Simulation summary

When an intermediate of the gas-phase oxidative addition CuI + CH4 → CuH(CH3)I (singlet, with both the old and the new bonds) is calculated with PW6B95-D3(BJ)//ωB97X-D3(BJ) (remark: not checked against measurements), the H_rel (298 K, separated reactants as zero) is -51.0 kJ/mol.
When the reactant complex of the gas-phase insertion SiH2I2 + SiHCl → SiH2ISiHClI (singlet) is calculated with ωB97M-V//ωB97X-D3(BJ) (remark: not checked against measurements), the H_rel (298 K, separated reactants as zero) is -30.7 kJ/mol.
We ran r2SCAN-D4//ωB97X-D3(BJ) on the product complex of the gas-phase reaction Hf(CH3O)(MeCp)2(CH3) + SiH(NH2)3 → HfH(CH3O)(MeCp)(CH3) + Si(NH2)3(cyclo[C(CH3)CHCHCHCH]) (singlet; second reactant: a molecular model of a hydride on nitride; surface modeled: silicon nitride) (remark: not checked against measurements) and found that its H_rel (298 K, separated reactants as zero) is 75.7 kJ/mol.
When the pre-reaction complex of the gas-phase protolysis Ta(CH3)3Cl2 + CH3C(O)OH → Ta(CH3C(O)O)(CH3)2Cl2 + CH4 (singlet state) is calculated with ωB97M-V//ωB97X-D3(BJ) (remark: not checked against measurements), the H_rel (298 K, separated reactants as zero) is -45.8 kJ/mol.
We ran PBE0-D3(BJ)//ωB97X-D3(BJ) on an intermediate in the gas-phase exchange of ligands between VCl4 and AlH(CH3)2 to give VHCl3 and Al(CH3)2Cl (doublet, old and new bonds both present) (remark: not checked against measurements) and found that its H_rel (298 K, separated reactants as zero) is -103.1 kJ/mol.
We ran PBE0-D3(BJ)//ωB97X-D3(BJ) on the reactant complex of the gas-phase protolysis Al(CH3CH(CH3)O)(CH3)(NH2) + NH3 → Al(CH3CH(CH3)O)(NH2)2 + CH4 (singlet) (remark: not checked against measurements) and found that its H_rel (298 K, separated reactants as zero) is -95.5 kJ/mol.
We ran ωB97M-V//ωB97X-D3(BJ) on an intermediate in the gas-phase exchange of ligands between NiCl2 and AlH(CH3)2 to give NiHCl and Al(CH3)2Cl (spin multiplicity 3, containing both old and new bonds) (remark: not checked against measurements) and found that its H_rel (298 K, separated reactants as zero) is -162.5 kJ/mol.
We ran ωB97M-V//ωB97X-D3(BJ) on the reactant complex of the gas-phase ligand exchange Ni(acac)2 + Al(CH3)3 → Ni(acac)(CH3) + Al(acac)(CH3)2 (triplet; acac: acetylacetonate) (remark: not checked against measurements; a ground state's spin is unsure) and found that its H_rel (298 K, separated reactants as zero) is -111.6 kJ/mol.